First-principles data

Compound; Space group; Case; Functional; Result
V2CrS4Se2; P3m1; ε_biax = +2.25% in the (0001) plane; r²SCAN+rVV10; computed band gap 0.0 eV
brannerite-type ZnV2O6; -; uniaxial [001] strain of -2%; DFT-PBEsol; hole mass (harmonic mean over directions) 1.220 m_e